Computed values

BiIn2SbTe6 [Pm, No. 6] by r2SCAN+rVV10 -> volume 32.7 Å^3/atom
BaMgS2O8 [P-3m1, No. 164] by MACE-MPA-0 (machine-learned potential) -> lowest zone-center optical phonon frequency (negative if imaginary) -79.20 cm⁻¹
B19 MoIr [Pmma, No. 51], +2% (001) biaxial strain, out-of-plane dimension fixed by GGA-PBEsol (remark: doubtful: differences from other cells or methods may come from unequal k-meshes, smearings or other settings) -> lowest zone-center optical phonon frequency (negative if imaginary) 79.86 cm⁻¹
ordered Sr2.5Ca0.5MgAg2 [I4/mmm, No. 139] by GGA-PBEsol -> density ρ 4.451 g/cc, mean NN distance 3.335 Å, cell parameter a 5.439 Å, unit-cell edge length c 24.17 Å, avg. NN distance at the Ca site (14 neighbors) 3.492 Å
ordered Li3AuI0.5Br1.5 [C2, No. 5] by HSE -> calculated minimum vertical band gap 2.648 eV, reciprocal of the direction-averaged inverse hole effective mass 0.617 m_e
Au2AgZn [P4/mmm, No. 123] by r²SCAN -> lowest zone-center optical phonon frequency (negative if imaginary) 58.50 cm⁻¹
ordered Mo0.75W0.25O3 [P1, No. 1], under biaxial strain of +1.5% in the (001) plane by r²SCAN -> lowest zone-center optical phonon frequency (negative if imaginary) 49.40 cm⁻¹, average electronic part of the relative permittivity 5.304, isotropically averaged refractive index n(λ → ∞) 2.303
Hf3SiO8 [Immm, No. 71] by GGA-PBEsol -> G_Hill 108.3 GPa, E_Hill 281.2 GPa, highest Γ-point phonon frequency of the simulation cell 841.6 cm⁻¹, enthalpy of mixing ΔH_mix from the P42/mnm end members SiO2 and HfO2 100.5 meV atom⁻¹, Hill-averaged Poisson ratio 0.299, longitudinal wave velocity of the polycrystalline aggregate 6.634 km s⁻¹
ordered Ge0.125Si0.875 [P-4m2, No. 115], -3% strain applied along the [001] axis by GFN1-xTB (tight binding) -> volume 22.0 Å^3/atom
In3AlN3Sb [Pmm2, No. 25] by r²SCAN -> lowest zone-center optical phonon frequency (negative if imaginary) 73.67 cm⁻¹
ordered CoIrSb2Te0.5Se1.5 [P1, No. 1] by vdW-DF -> electron band mass 0.45 m_e
Ir5Pt [Cmmm, No. 65] by WC -> density of states within about 0.2 eV of the Fermi energy 1.039 states/eV per atom
Al3PO7 [R3m] by LDA -> reciprocal of the direction-averaged inverse hole effective mass 2.627 m_e
ordered AlAs0.25Sb0.75 [Amm2, No. 38], at 1 gigapascals by HSE -> calculated minimum vertical band gap 1.181 eV
LaCoNiGa5 [Imm2, No. 44] by GGA-PBEsol -> formation energy -0.53 eV per atom
Cs4AuCl3 [Pm-3m, No. 221] by LDA -> highest Γ-point phonon frequency of the simulation cell 114.9 cm⁻¹, Hill-averaged Poisson ratio 0.323, longitudinal wave velocity of the polycrystalline aggregate 2.479 km s⁻¹, shear sound speed (polycrystalline) 1.268 km s⁻¹, Debye temperature from elastic constants 125.0 K
ordered TaSi1.5Ge0.5C2 [I-4m2, No. 119], -4.5% (110) biaxial strain, out-of-plane dimension fixed by HSE -> calculated band-gap energy 0.00 eV
Si3As4 [Fd-3m, No. 227] by MS1 -> formation energy 0.20 eV per atom
HfWS2Se2 [C2/m, No. 12], same cell size and shape as HfTiS2Se2 by vdW-DF-cx -> calculated band-gap energy 0.00 eV
LaCuOS [Cmme] by LDA -> formation energy -2.21 eV per atom
Sc3N2 [P-3m1, No. 164], +1.5% (0001) biaxial strain, out-of-plane dimension fixed by PET-OMat-S (machine-learned potential) -> strain-induced change in total energy 6.698 meV atom⁻¹, mean in-plane stress σ∥ (positive = tensile) 4.878 GPa
AgCu2Al4 [I4/mmm, No. 139] by GGA-PBEsol -> lowest zone-center optical phonon frequency (negative if imaginary) -48.24 cm⁻¹
Ti5Te [Cmmm, No. 65], at 8 gigapascals by SG4 -> density of states within about 0.2 eV of the Fermi energy 1.363 states/eV per atom
ordered Ge0.5Si0.5C [P-4m2, No. 115], at 8 gigapascals by r²SCAN -> lowest zone-center optical phonon frequency (negative if imaginary) 294.1 cm⁻¹, lattice thermal conductivity (κxx + κyy + κzz)/3 at 300 K 270.1 W m⁻¹ K⁻¹, phonon thermal conductivity κph in the plane normal to c at 300 K 293.1 W m⁻¹ K⁻¹, lattice thermal conductivity κL along c at 300 K 224.2 W m⁻¹ K⁻¹, isotropic average of the lattice thermal conductivity tensor at 300 K in the absence of isotopic disorder 440.8 W m⁻¹ K⁻¹
MgScWO4 [Imma, No. 74] by r2SCAN+D3(BJ) -> formation energy -2.68 eV per atom
As2Te3 [C2/m, No. 12] by HSE06+D3(BJ) -> volume 26.0 Å^3/atom
AgHg2GaSe4 [I-42m] by HSE -> volume 27.3 Å^3/atom
CaLa2CSn [P4/mmm, No. 123] by GGA-PBEsol -> calculated band-gap energy 0.00 eV
α-GeTe [R3m, No. 160] by AFQMC -> energy of cohesion 3.163 eV per atom [lab value: cohesive energy 589 kJ/mol, or 3.05 eV per atom (heats of formation)]
ordered Cd0.25Zn0.5Hg0.25Se0.25Te0.75 [Cm, No. 8], +2% (001) biaxial strain, out-of-plane dimension fixed by Stillinger-Weber (force field) -> lowest zone-center optical phonon frequency (negative if imaginary) 67.27 cm⁻¹
ZnSnPAs [R3m, No. 160] by GGA-PBEsol -> G_Hill 32.40 GPa, E_Hill 82.82 GPa, elastic constant C11 120.9 GPa, elastic constant C12 45.12 GPa, elastic constant C13 28.91 GPa, elastic constant C33 113.8 GPa
Ca4TeSI2 [P2/m, No. 10] by r²SCAN -> density of states within about 0.2 eV of the Fermi energy 0.441 states/eV per atom